Computed values

Formula & Space group & System & Method & V/N [Å^3/atom] \\
\hline
Ru₃WNbV & No. 99 & +0.8% biaxial strain in the (001) plane & DFT-PBEsol & 15 \\
Ga4NP2As & P3m1 & P3m1 order with 20% unlike pairs & GFN1-xTB (tight binding) & 21 \\
BiInHg₂Sr & No. 12 & -1% biaxial strain in the (010) plane & DFT-r2SCAN & 29 \\
Mo₁₃Nb₃ & No. 38 & -0.8% biaxial strain in the (001) plane & DFT-r2SCAN & 16 \\